Simulation summary

La3SbBi2 (P-3m1); MACE-MPA-0 (machine-learned potential); bulk modulus B0 48 GPa
Ag2GeTe3 (Cmc21); PET-OMat-S (machine-learned potential); bulk modulus B0 39 GPa
nickel zinc silicide NiZn2Si (#119); r²SCAN; bulk modulus B0 137 GPa
intermetallic Ti2TaMo3 (#156); EAM (force field); bulk modulus B0 175 GPa
ZrTiSi2O8 (#71); r²SCAN; bulk modulus B0 261 GPa
intermetallic Au2Ag3 (#12); MACE-MPA-0 (machine-learned potential); bulk modulus B0 98 GPa
NaRbBi2S4 (C2); PET-OMAD-S (machine-learned potential); bulk modulus B0 20 GPa
BePbPAs (#24); GGA-PBEsol; bulk modulus B0 65 GPa
CsKRb2Mg4Bi4 (I4mm); HSE06; bulk modulus B0 18 GPa
intermetallic Mn3Fe2 (#123); PET-OMat-S (machine-learned potential); bulk modulus B0 190 GPa
calcium magnesium telluride Ca5MgTe6 (#157); PET-OMAD-S (machine-learned potential) (remark: doubtful); bulk modulus B0 31 GPa
intermetallic IrCuGa4 (#97); PET-OMat-S (machine-learned potential); bulk modulus B0 111 GPa
intermetallic FeBi2 (#140); PET-OMat-S (machine-learned potential); bulk modulus B0 69 GPa
intermetallic Pt5Rh (#123); GGA-PBEsol; bulk modulus B0 290 GPa
intermetallic AlZrZnSn (#47); GGA-PBEsol; bulk modulus B0 99 GPa
Ga2AlB2Sb5 (#160); PET-OMat-S (machine-learned potential); bulk modulus B0 58 GPa
scandium indium silicide Sc3In4Si2 (#189); GGA-PBEsol; bulk modulus B0 78 GPa
Ti3Ge5As (#5); GGA-PBEsol; bulk modulus B0 128 GPa
SnMg3SeTe3 (#25); SevenNet-l3i5 (machine-learned potential) (remark: doubtful: the cell is unstable against strain in DFT); bulk modulus B0 31 GPa
Cu5Ge (R32); GGA-PBEsol; bulk modulus B0 156 GPa
LaPdGeC (#129); MACE-MPA-0 (machine-learned potential); bulk modulus B0 84 GPa
intermetallic Y3LuZn2In2 (#107); GGA-PBEsol; bulk modulus B0 68 GPa
intermetallic RuLiZn2 (#225); PET-MAD-S 1.6 (machine-learned potential); bulk modulus B0 118 GPa
intermetallic Sc3Rh2Ag (#123); MACE-MPA-0 (machine-learned potential); bulk modulus B0 99 GPa